First-principles data

* cubic Na6OTe2 [Fm-3m]: r2SCAN+rVV10 V/N 24 A^3/atom
* monoclinic Rb4C13O3 [Pm]: r2SCAN+rVV10 V/N 15 A^3/atom